First-principles data

formula; space group; system; functional; remark; result
AlN; -; Na_Al, charge -1, spin 1/2, about Cs symmetry, nucleus: Al with 4 N at 1.87 to 1.91 Å, 1.91 Å from the atom with the most spin; r²SCAN on HSE06 geometries; -; "quadrupole coupling eQVzz/h of ²⁷Al 5.66 MHz; net spin on the atom (in its Voronoi cell) -0.002 electrons"
α-Al2O3; R-3c; Na on Al's site, charge -1, spin 1/2, about C1 symmetry, nucleus: Al with 6 O at 1.86 to 1.97 Å, 2.92 Å from the atom with the most spin; PBEsol on HSE06 geometries; -; "quadrupole coupling eQVzz/h of ²⁷Al 1.27 MHz; net spin on the atom (in its Voronoi cell) -0.002 electrons"
ordered Hf0.5Zr0.5O2; Pc; W_Hf-Al_Zr, polar orthorhombic phase, Hf and Zr in alternate (001) planes, charge +2, spin 1/2, about C1 symmetry, nucleus: Al with 6 O at 1.92 to 1.99 Å, part of the defect, 1.93 Å from the atom with the most spin; HSE06; -; "quadrupole coupling eQVzz/h of ²⁷Al 3.29 MHz; field-gradient asymmetry η 0.58; net spin on the atom (in its Voronoi cell) -0.009 electrons; net s spin on the atom (in its PAW sphere) -0.003 electrons; net p spin on the atom (in its PAW sphere) -0.005 electrons; net d spin on the atom (in its PAW sphere) -0.001 electrons"
Si2N2O; Cmc21; Al on Si's site next to B on Si's site, charge -1, spin 1/2, about C1 symmetry, nucleus: Al with 1 O at 1.71 Å and 3 N at 1.80 to 1.90 Å, part of the defect, 1.9 Å from the atom with the most spin; r²SCAN on HSE06 geometries; the sign means little, as η is near 1; quadrupole coupling eQVzz/h of ²⁷Al 5.05 MHz
HfSiO4; I4_1/amd; N_O-Al_Si, charge +3, spin 1/2, about C1 symmetry, nucleus: Al with 4 O at 1.70 to 1.81 Å, part of the defect, 2.91 Å from the atom with the most spin; DD-PBE0 on HSE06 geometries; -; "quadrupole coupling eQVzz/h of ²⁷Al -13.9 MHz; net spin on the atom (in its Voronoi cell) 0.000 electrons"
α-quartz GeO2; P3121; Al on Ge's site next to F on O's site, charge -1, spin 1/2, about C1 symmetry, nucleus: Al with 3 O at 1.72 to 1.74 Å and 1 F at 1.73 Å, part of the defect, 3.28 Å from the atom with the most spin; PBEsol on HSE06 geometries; this charge is never the stable one; "quadrupole coupling eQVzz/h of ²⁷Al 6.19 MHz; net spin on the atom (in its Voronoi cell) 0.004 electrons"
monoclinic ZrO2; P21/c; Al on Zr's site next to Sc on Zr's site, charge -1, spin 1/2, about C1 symmetry, nucleus: Al with 6 O at 1.86 to 2.05 Å, part of the defect, 2.05 Å from the atom with the most spin; PBEsol on HSE06 geometries; this charge is never the stable one; "quadrupole coupling eQVzz/h of ²⁷Al 4.12 MHz; net spin on the atom (in its Voronoi cell) -0.007 electrons"